Calculated properties

Compound; Symmetry; Case; measured; Method; Remark; Result
CoFe₈; I4/mmm, no. 139; -; -; GAM; -; volume 12.1 Å³ per atom
AlPd₂Pt; Fmmm, no. 69; ε_[100] = +2%, uniaxial; -; r2SCAN; -; "N(E) within ~0.2 eV of E_F 0.512 states/eV per atom; E_strained − E_unstrained 0.744 meV/atom; σ_uniaxial (tensile > 0) 0.833 GPa"
FeOSe; P2₁/c, no. 14; external pressure of 10 GPa; -; PBEsol; -; volume 11.1 Å³ per atom
LuNOV; P4/mmm, no. 123; +4.5% (001) biaxial strain; -; TASK; -; largest atomic spin magnetic moment 2.495 μB
SiSe2; Ibam; -; -; rev-vdW-DF2; doubtful: it relaxed to a cell whose proportions differ from the given one's by over 8%; "onset of the high-absorption region (α ≥ 10/μm) 2.802 eV; reflectance at 589 nm 23.48 %; n(589 nm) 2.880; Im(ñ) at 589 nm 0.019; n(193 nm) 1.974; Im(ñ) at 193 nm 2.099"
AuBiCuSn₂; P3m1, no. 156; -; -; TM; doubtful: the cell isn't fully relaxed; volume 22.9 Å³ per atom
CInMnTi; P6₃mc, no. 186; -; -; r2SCAN; -; "elastic constant C13 37.91 GPa; elastic constant C33 200.8 GPa; elastic constant C44 82.39 GPa; largest atomic spin magnetic moment 3.183 μB; Hill-averaged Poisson ratio 0.164; aggregate compressional wave velocity V_P 5.723 km/s"
C₃Ti₂V₂; R3m, no. 160; -; -; r2SCAN; doubtful: it includes the strain energy of another functional's geometry; E_f -0.72 eV atom⁻¹
Ag₄Co₃Cu₅; P3m1, no. 156; -; -; rVV10; doubtful: it includes the strain energy of another functional's geometry; E_f 0.20 eV atom⁻¹
Al₃AsBP₃; P3m1, no. 156; -; -; PBEsol; -; computed band gap E_g 0.37 eV
GeIrTi; P6̄m2, no. 187; -; -; r2SCAN; -; "N(E) within ~0.2 eV of E_F 0.655 states/eV per atom; ⟨v_F⟩ 4.318 10⁵ m/s; Hill-averaged shear modulus G_H 81.71 GPa; E_Hill 216.9 GPa; ΔE relative to Pnma 30.02 meV/atom; Hill-averaged Poisson ratio 0.327"
Ag2FeCuP2O8; P-4; -1.5% uniaxial strain along [001]; -; r2SCAN; -; average strain perpendicular to the loading direction 0.340 %
Pb3NiN2O; P4/mmm; -; -; LDA; -; computed band gap E_g 0.00 eV
CaAgGa3; I4mm; on the lattice of BaAgGa3; -; r2SCAN; -; N(E) within ~0.2 eV of E_F 0.361 states/eV per atom
BePbSTe; R3m, no. 160; external pressure of 0.5 GPa; -; r2SCAN; -; volume 23.8 Å³ per atom
AgBiTe₂; R3m, no. 160; -; AgBiTe2 (phase not stated): density = 8.14 g/cm³ (X-ray density); PBEsol; -; "a-axis length 4.769 Å; lattice parameter c 21.84 Å; theoretical density 6.627 g/cc; mean nearest-neighbour (NN) spacing 2.836 Å; minimum distance from Bi to any other atom 2.911 Å"
HfS₂Se₄Zr₂; P3m1, no. 156; with the lattice vectors of Zr₂TiS₂Se₄; -; HSE06; -; computed minimum direct band gap 1.661 eV
FeHfSb; P6₃mc, no. 186; -; -; r2SCAN; doubtful: it includes the strain energy of another functional's geometry; E_f -0.25 eV atom⁻¹
ScInS2; P63/mmc; +1% biaxial strain in the (10-10) plane, other dimensions held; -; r2SCAN; -; electron band mass 0.43 mₑ
BCo₆Hf₂; Fm3̄m, no. 225; -1.5% (001) biaxial strain; -; PBEsol+DMFT; -; "maximum PM-phase persistent d-shell moment 0.247 μB; largest unscreened (instantaneous) d-shell local moment 1.414 μB; mass enhancement m*/m 1.519"
AsGa₅N₂P₂; F222, no. 22; -; -; HSE06; doubtful: it includes the strain energy of another functional's geometry; ΔE vs. Imm2 order -3.574 meV/atom
AlHf₂NbO₈; I4̄m2, no. 119; -; -; MACE-MPA-0+D3(BJ) (machine-learned potential); -; E_f -3.17 eV atom⁻¹
GaIn₃Se₃Te; R3m, no. 160; ε_[112̄0] = -1.6%, uniaxial; -; r2SCAN+D3(BJ); -; "E_strained − E_unstrained 1.550 meV/atom; σ_uniaxial (tensile > 0) -1.021 GPa"
MgBe3Po4; P-43m; -; -; HSE06; -; E_f -0.27 eV atom⁻¹
CdF₆K₂Zn; Fm3̄m, no. 225; with the lattice vectors of Rb₂CdZnF₆; -; MN12-SX; -; computed band gap E_g 5.35 eV
AgCo₂Ta₂; P4/mbm, no. 127; -; -; r2SCAN; -; volume 14.6 Å³ per atom
As₄S₃Se₂; C2/c, no. 15; ε_[100] = -1.2%, uniaxial; -; rev-vdW-DF2; -; computed band gap E_g 0.56 eV
AgAlCuSc; F4̄3m, no. 216; -; -; PBEsol; -; bulk modulus 112 GPa
LiO₆ScZr₂; R3, no. 146; -; -; PBEsol; -; bulk modulus 135 GPa
ReS₈W₃; P6̄m2, no. 187; -; -; rev-vdW-DF2; -; volume 17.9 Å³ per atom
Ca₂FeP₂Ru₃Si₂; C2, no. 5; -; -; PBEsol; -; N(E) within ~0.4 eV of E_F 0.536 states/eV per atom
BDyPRu₂; Cmcm, no. 63; -1.5% (001) biaxial strain; -; PBEsol; -; volume 14.4 Å³ per atom